Compound  Space group  System  Functional  out-of-plane strain normal to (0001) [%]
SnMoS₂Se₂  P6̄m2  (0001) in-plane biaxial strain of +3%  rev-vdW-DF2  -1.542
CdHgSe2  R3m  -3% biaxial strain in the (0001) plane  DFT-r2SCAN  2.815
MoWS2Te2  P-6m2  -1.5% biaxial strain in the (0001) plane  PBE+D3(BJ)  0.568
AsMn₂SbO₆  R3m  (0001) in-plane biaxial strain of +3%  DFT-PBE  -2.102
hexagonal molybdenum phosphide  -  (0001) in-plane biaxial strain of +2.4%  DFT-PBE  -1.408
21R-silicon carbide  -  (0001) in-plane biaxial strain of +0.8%  DFT-PBEsol  -0.166
Ge₃N₄ (germanium(IV) nitride)  P31c  (0001) in-plane biaxial strain of -0.5%  DFT (LDA)  0.346
PbSbAsO₆  P312  (0001) in-plane biaxial strain of -1.2%  DFT-PBEsol  1.263